Simulation summary

An O atom (bonded to 1 In and 3 Zn; 2.98 Å from the defect) at interstitial H (charge -1; as a hydroxyl; nearest metals Zn at 2.4 Å, Zn at 2.5 Å, In at 2.5 Å, Zn at 2.5 Å and In at 2.9 Å) in amorphous 5:1:6 indium-gallium-zinc oxide was studied in HSE06 on r2SCAN geometries (remark: such values missed their lab check; a learned potential made the glass; metals trap two of the electrons, and in HSE06 such forms are almost never as stable as charge +1; includes a lasting rearrangement of the glass), where its quadrupole coupling C_Q of ¹⁷O equals 2.16 MHz.

Within r2SCAN+rVV10, a free-standing (111) film of 5 cation layers cut from polar orthorhombic (Pca21) Hf0.5Zr0.5O2 (polar axis c, Hf and Zr in alternate planes, with 1 HF taken up on each face per 45 Å² cell) (remark: not checked against measurements; sensitive to the arrangement of H; the k-mesh can miss a band edge) is found to have an electron affinity (from the bulk band edge, polarization's positive face) of 2.58 eV and an electron affinity (from the bulk band edge, polarization's negative face) of 4.08 eV.

Within B2GP-PLYP-D3(BJ)//ωB97X-D3(BJ), the gas-phase dissociative electron attachment e⁻ + GeHBr2 → GeHBr + Br⁻ (remark: not checked against measurements) is found to have a thermochemical threshold energy at 0 K of -1.19 eV.

One impact of a neutral 25 eV Ar atom on bare Ru(0001) (incident along the normal, aimed at a point 0.1 Å from the highest Ru atom, on a line that passes 0.10 Å from Ru at the top and 1.48 Å from Ru 2.0 Å below the top, slab at 0 K, at the moment of the greatest force on the projectile) was studied in r2SCAN molecular dynamics (remark: one trajectory, not a mean), where its force on the projectile equals 72.7 eV/Å, its distance from the projectile to the nearest Ru atom equals 1.48 Å, its depth of the projectile (below the host's highest atom, negative above it) equals -1.39 Å and its kinetic energy of the projectile equals 1.62 eV.